Calculated properties

Q: What does r2SCAN give for AgSeF₆ (space group Fm3̄m) (remark: metallic, and in good metals electrons carry most of the heat)?
A: The bulk over shear modulus is 3.89, the longitudinal sound speed is 4.36 km/s, the transverse sound speed is 1.91 km/s, the mean sound speed is 2.15 km/s, the Debye temperature is 245 K and the minimum lattice thermal conductivity is 0.67 W/(m K).

Task: estimate the r2SCAN result for Ba₇Ir₁₂B₁₂ (space group R3̄m).
Answer: electrons outside the atoms per formula unit 0.33

Q: What does r2SCAN give for barium gadolinium tantalate (Ba₂GdTaO₆) (space group C2/m)?
A: The magnetisation is 0.53 T.

Q: What does r2SCAN give for NiCo₄S₈ (space group F4̄3m)?
A: The net magnetic moment is 0.00 μB per atom.

Task: estimate the r2SCAN+rVV10 result for vacancy-ordered double perovskite Rb2SnBr6 (space group Fm-3m).
Answer: mean electron effective mass 0.35 electron masses

Task: estimate the r2SCAN result for CaZn₄Al₂ (space group I4/mmm).
Answer: colour CIELAB (L*) 89, colour CIELAB (a*) 0.00, colour CIELAB (b*) -1 and colour CIELAB (C*) 1

Task: estimate the r2SCAN result for Ag₃Au₂Sn (space group Fddd).
Answer: mean Bader charge (Ag) 0.09 e, mean Bader charge (Au) -0.40 e and mean Bader charge (Sn) 0.54 e

Q: What does r2SCAN+rVV10 give for Tl₂ReBr₄Cl₂ (space group C2/m)?
A: The formation energy is -0.87 eV per atom.

Task: estimate the r2SCAN result for Pd₄Pt₅Ga₄ (space group I4/m).
Answer: formation energy -0.56 eV per atom

Task: estimate the r2SCAN+U shifted to the HSE06 gap result for CaTiV(PO₄)₃ (space group Cc).
Answer: refractive index at 589 nm (along b) 1.80, refractive index at 589 nm (along a) 1.82 and refractive index at 589 nm (perpendicular to the ab plane) 1.90

Task: estimate the r2SCAN+rVV10 result for MnSbS2Br (space group C2/m).
Answer: quadrupole coupling size (Br) 82.0 MHz and highest NQR line (Br) 41.0 MHz

Q: What does r2SCAN+rVV10 give for Y5CuTe4 (space group I4/m) (remark: metallic, and in good metals electrons carry most of the heat)?
A: The bulk over shear modulus is 1.72, the longitudinal sound speed is 4.26 km/s, the transverse sound speed is 2.44 km/s, the mean sound speed is 2.71 km/s, the Debye temperature is 265 K and the minimum lattice thermal conductivity is 0.55 W/(m K).

Q: What does r2SCAN+rVV10 shifted to the HSE06 gap give for Ge₄Te₃S (space group P2/c)?
A: The calculated onset above band gap is 0.13 eV, the onset of direct absorption at 10 per μm is 1.04 eV, the direct absorption at 589 nm is 120 per μm and the efficiency of an ideal solar cell 0.5 μm thick by direct absorption is 20.2 %.

Q: What does r2SCAN give for IrPTe (space group Pbca)?
A: The mean electron effective mass is 0.50 electron masses.

Task: estimate the r2SCAN+rVV10 result for olivine-type Mn₂SnSe₄.
Answer: formation energy -0.69 eV per atom

Task: estimate the HSE06 result for Ca₂Pd₆Ge (space group C2/m).
Answer: calculated band gap 0.00 eV